First-principles data

[transition-state theory on HSE06//r²SCAN+rVV10 with r²SCAN+rVV10's prefactor] atomic Mg on a single ZrS₂ sheet (1T polytype, isolated adatom) (remark: the same calculation in r2SCAN+rVV10 missed its lab check on barriers; the program warned about an electronic state; may depend on the cell and k-mesh): hopping rate per path in the easiest direction at 25 °C = 10 s⁻¹, hopping rate per path in the easiest direction at 100 °C = 2400 s⁻¹, hopping rate per path in the easiest direction at 250 °C = 1.2e+06 s⁻¹, hopping rate per path in the easiest direction at 400 °C = 3.8e+07 s⁻¹
[G0W0@ωB97X-D3(BJ)//ωB97X-D3(BJ)] gaseous Rh(OMe)2, name: dimethoxorhodium (remark: not checked against measurements): binding energy of occupied level 7, counted from the highest, with levels of like energy grouped = 10.6 eV, binding energy of occupied level 8, counted from the highest, with levels of like energy grouped = 10.8 eV, binding energy of occupied level 9, counted from the highest, with levels of like energy grouped = 12.1 eV, binding energy of occupied level 10, counted from the highest, with levels of like energy grouped = 13.2 eV, binding energy of occupied level 11, counted from the highest, with levels of like energy grouped = 14.8 eV, binding energy of occupied level 12, counted from the highest, with levels of like energy grouped = 15.3 eV